First-principles data

Q: What does RPBE give for a Ga dangling bond (backed by three N) near the interface of SiO2 on the polar faces of GaN (0.7 Å into the GaN from interface 1, the Ga face, (0001), of GaN against SiO2, total charge 0, reaction: among the atoms of Ga-H + HF, a step that breaks Ga-H and F-H and forms Ga-F, Ga-H and H-H) (remark: one path at one site in one model; an end point may not be fully relaxed; the path dips below its start; not checked against measurements)?
A: The E_IS − [E(neutral passivated site) + E(HF, gas)] is -0.21 eV.